We ran LDA on a (10-10) slab of Mg₅Cu [P-62m, hexagonal] (13.8 Å thick layer) and found that its electron work function is 3.48 eV.
When Ba₂O [P4/nmm, tetragonal] is calculated with r2SCAN, the average volume per atom is 41.7 Å3/atom.
When a (110) slab of Sc₃Pd₂Cu [P4/mmm, tetragonal] (4.6 Å thick layer) is calculated with r2SCAN, the specific surface energy is 1.29 J/m^2.
We ran HSE06 on PtAg₅ [P-62m, hexagonal] (remark: doubtful: it includes the strain energy of another functional's geometry) and found that its formation energy from the elements is -0.01 eV per atom.
When a (100) slab of Pt₄Cu₃ [I4/mmm, tetragonal] (4.1 Å thick layer) is calculated with PBEsol, the density of states within about 0.2 eV of the Fermi energy is 1.242 states/eV per atom.
We ran TM on a (001) slab of Fe₄Pt₃Pd₂ [C2/m, monoclinic] (15.3 Å thick layer) and found that its electron work function is 4.85 eV.
We ran r2SCAN on the (110) surface of Zr3CAs [Cmcm] (13.3 Å film) and found that its mean nearest-neighbour distance is 2.345 Å, its geometric slab thickness excluding atomic radii is 12.18 Å and its minimum distance between any two atoms is 2.109 Å.
We ran r2SCAN on antimony substituting for tellurium (site 1 of 2) in ordered Cd₀.₅Zn₀.₅Se₀.₂₅Te₀.₇₅ [C2, monoclinic] (1/12 substitution) and found that its energy of substitution is 1.83 eV.
When Sc4Pd2AuIn [R-3m] is calculated with WC, the density of states within about 0.2 eV of the Fermi energy is 0.763 states/eV per atom.
When Hf₃VSe₆Te₂ [Pm, monoclinic] is calculated with rVV10 (remark: without LO-TO splitting), the highest-frequency Γ mode without LO–TO splitting is 219 cm^-1.
When VMnAl₂ [F-43m, cubic] is calculated with SevenNet-0 (machine-learned potential), the C11 is 152.6 GPa, the C12 is 131.3 GPa and the C44 is -39.59 GPa.
When selenium substituting for sulfur (5-fold site) in Y₃In₃TiS₈ [R-3m, rhombohedral] (1/16 substitution) is calculated with r2SCAN, the calculated energy of the lowest unoccupied state relative to the highest occupied state is 0.171 eV.